Simulation summary

formula  system  functional  remark  result
AsH3 adsorbed on Si(100)-(2×1), with one H on each dimer atom  coverage 0.85 per nm², intact  RPBE-D3//r²SCAN+rVV10  not checked against measurements  adsorbate binding energy E_b (more negative = stronger binding) -0.20 eV
GaEt3 adsorbed on bare monoclinic HfO2(-111)  coverage 0.76 per nm², intact  RPBE-D3//r²SCAN+rVV10  not checked against measurements  adsorbate binding energy E_b (more negative = stronger binding) -1.43 eV
HfF₄(ads) on dehydrated amorphous SiO₂, 1.4 free OH per 100 Å², strained Si exposed  molecular adsorbate, areal density 0.69 nm⁻²  r²SCAN+rVV10  this method missed its lab check; partly dissociated, with a bond stretched by over 18%; one small patch, and a learned potential made the glass; the surface is metastable, as it has a lower form; at best metastable, as a reacted form is lower in r2SCAN+rVV10  adsorbate binding energy E_b (more negative = stronger binding) -2.63 eV
AlH3(N(CH3)3) adsorbed on Al/Ni-terminated NiAl(110) precovered with 3.2 CH2CHCH2 per nm²  0.94 nm² of surface per periodic cell  r²SCAN+rVV10//rev-vdW-DF2  the same calculation in rev-vdW-DF2 missed its lab check on clean surfaces  adsorption energy ΔE_ads (exothermic negative) -1.86 eV; ΔΔE_ads vs. clean surface (positive = weaker binding) 0.48 eV
WF₆ adsorbed on GaN(0001) with OH on 3/4 of the top Ga atoms and H₂O on the remaining 1/4  molecular adsorbate, areal density 0.95 nm⁻²  ωB97M-V//r²SCAN+rVV10  not checked against measurements; the slab has an unscreened polarization field; the surface is metastable, as it has a lower form; a bond of the surface opens  adsorbate binding energy E_b (more negative = stronger binding) -1.61 eV
Al(CH₃)₃/θ-CuAl₂(001) (Al termination, Cl precoverage 8.2 nm⁻²)  1.46 nm² of surface per periodic cell  RPBE//rev-vdW-DF2  the same calculation in rev-vdW-DF2 missed its lab check on clean surfaces; the surface itself rearranges  adsorption energy ΔE_ads (exothermic negative) 0.53 eV
MoO₂Cl₂/amorphous InGaZnO₄ adsorption system with a bare substrate  molecular adsorbate, areal density 0.86 nm⁻²  HSE06-D3//r²SCAN+rVV10  not checked against measurements; partly dissociated, with a bond stretched by over 18%; one small patch, and a learned potential made the glass; at best metastable, as a reacted form is lower in r2SCAN+rVV10  adsorbate binding energy E_b (more negative = stronger binding) -2.96 eV
H₂O adsorbed on the Al-terminated RuAl(100) surface  -  RPBE//rev-vdW-DF2  the same calculation in rev-vdW-DF2 missed its lab check  adsorption energy ΔE_ads (exothermic negative) -0.29 eV
bis(1-dimethylamino-2-propoxo)copper adsorbed on hydroxylated α-Al2O3(0001), with 15.3 bridging OH per nm²  molecular adsorbate, areal density 0.73 nm⁻²  r²SCAN+rVV10  not checked against measurements  adsorbate binding energy E_b (more negative = stronger binding) -1.49 eV
SiH₂I₂* on Cu(111)  -  rev-vdW-DF2  this method missed its lab check; an adsorbate has partly split; some starts fell apart, so it may be short-lived  adsorption energy ΔE_ads (exothermic negative) -2.10 eV; formation energy relative to HI(g), SiH₄(g) and H₂(g) -3.44 eV
SiMe3Cl adsorbed on a free monolayer of WS2  molecular adsorbate, areal density 0.72 nm⁻²  rev-vdW-DF2//r²SCAN+rVV10  not checked against measurements  adsorbate binding energy E_b (more negative = stronger binding) -0.36 eV
CO(ads) on C-precovered Mo(110) with an C areal density of 5.3 × 10^14 cm⁻²  1.12 nm² of surface per periodic cell  r²SCAN+rVV10//rev-vdW-DF2  the same calculation in rev-vdW-DF2 missed its lab check on clean surfaces; the surface itself rearranges; the layer has a lower arrangement that the search missed  adsorption energy ΔE_ads (exothermic negative) -2.32 eV; ΔΔE_ads vs. clean surface (positive = weaker binding) -0.16 eV
CH₃CCH on the mixed aluminum/cobalt-terminated CoAl (110) surface  -  optB88-vdW//rev-vdW-DF2  the same calculation in rev-vdW-DF2 missed its lab check  adsorption energy ΔE_ads (exothermic negative) -2.78 eV; E_f (vs. CH₄(g), H₂(g)) 1.99 eV
CH₃CH(CH₃)CH(CH₃)CH₃* on Ru(10-11)  -  r²SCAN+rVV10//rev-vdW-DF2  the same calculation in rev-vdW-DF2 missed its lab check  adsorption energy ΔE_ads (exothermic negative) -0.97 eV; E_f (vs. CH₄(g), H₂(g)) 2.62 eV
H₂/monoclinic ZrO₂(-111) adsorption system, bare surface  molecular adsorbate, areal density 0.75 nm⁻²  RPBE-D3//r²SCAN+rVV10  -  adsorbate binding energy E_b (more negative = stronger binding) -0.12 eV
atomic Cl adsorbed on Si-terminated NiSi2(111) precovered with 3.3 (EtCp) per nm²  1.54 nm² of surface per periodic cell  r²SCAN+rVV10//rev-vdW-DF2  the same calculation in rev-vdW-DF2 missed its lab check on clean surfaces; the layer rearranges into a lower form than its reference; the search may have missed a lower arrangement of the layer  adsorption energy ΔE_ads (exothermic negative) -3.33 eV
cyclo[CH2CH2CH2CH2CH2] adsorbed on N-terminated ε-TaN(10-11)  -  r²SCAN+rVV10//rev-vdW-DF2  the same calculation in rev-vdW-DF2 missed its lab check  adsorption energy ΔE_ads (exothermic negative) -0.92 eV; E_f (vs. CH₄(g), H₂(g)) 3.00 eV
acetic acid adsorbed on diamond(100)-(2×1), with one H on each dimer atom  molecular adsorbate, areal density 0.99 nm⁻²  ωB97M-V//r²SCAN+rVV10  not checked against measurements  adsorbate binding energy E_b (more negative = stronger binding) -0.34 eV
SiCl₂I₂ adsorbed on the TiSi₂ (131) facet terminated by silicon and titanium (C54 structure, a axis shortest, c axis longest)  -  RPBE//rev-vdW-DF2  the same calculation in rev-vdW-DF2 missed its lab check; an adsorbate has partly split; some starts fell apart, so it may be short-lived  adsorption energy ΔE_ads (exothermic negative) -1.00 eV; formation energy referenced to gas-phase HCl, SiH₄, HI and H₂ -3.50 eV
InMe3 adsorbed on a free monolayer of MoS2  coverage 0.72 per nm², intact  ωB97M-V//r²SCAN+rVV10  not checked against measurements  adsorbate binding energy E_b (more negative = stronger binding) -0.63 eV
HMe-amd adsorbed on Sc/Si-terminated ScSi(010) (axes c < a < b)  HMe-amd: N,N'-dimethylacetamidine  RPBE//rev-vdW-DF2  the same calculation in rev-vdW-DF2 missed its lab check; the program warned about an electronic state  adsorption energy ΔE_ads (exothermic negative) -0.56 eV; formation energy relative to CH₄(g), NH₃(g) and H₂(g) 4.76 eV
Zr(NEtMe)4 adsorbed on 4H-SiC(0001), with one OH on each top Si atom  molecular adsorbate, areal density 0.56 nm⁻²  RPBE-D3//r²SCAN+rVV10  not checked against measurements; an idealized termination  adsorbate binding energy E_b (more negative = stronger binding) -0.75 eV
acetic acid adsorbed on fluorinated bixbyite Y2O3(111), with 3.1 bridging F per nm²  molecular adsorbate, areal density 0.52 nm⁻²  ωB97M-V//r²SCAN+rVV10  not checked against measurements; at best metastable, as a reacted form is lower in r2SCAN+rVV10  adsorbate binding energy E_b (more negative = stronger binding) -1.37 eV
C2H4 adsorbed on Mo/N-terminated β-Mo2N(001)  -  rev-vdW-DF2  this method missed its lab check  adsorption energy ΔE_ads (exothermic negative) -1.53 eV; E_f (vs. CH₄(g), H₂(g)) 0.83 eV